| Crystal | Space group | Theory | Result | lab value |
|---|---|---|---|---|
| LiCoVSiO6 | C2 | r2SCAN+U | ρ 3.54 g/cm^3; decomposition energy (negative if stable) 39 meV atom⁻¹ | - |
| Co2PdS3 | P42/mmc | r2SCAN+rVV10 | E$_f$ -0.47 eV per atom | - |
| Ba$_4$Fe$_6$O$_{13}$ | I-43m | r2SCAN+U | calculated electronic band gap 3.23 eV | - |
| Be$_2$CrN$_3$ | P6$_3$/mmc | r2SCAN meta-GGA | E$_f$ -0.75 eV per atom | - |
| Fe2V4O13 | P-4 | r2SCAN+U | ρ 2.13 g/cm^3 | Fe2V4O13 (phase not stated): density 3.12 g/cm³ (crystalline phase) |
| rubidium metaphosphate | P2$_1$ | DFT (PBE) | net magnetic moment μ 0.00 μB/atom | - |
| Fe$_3$Ni | P4/mbm | r2SCAN meta-GGA | mean atomic volume 11.6 Å3/atom | - |
| Na$_3$Li$_4$Ca$_4$Bi$_5$ | I-4 | HSE06 hybrid DFT | calculated electronic band gap 1.54 eV | - |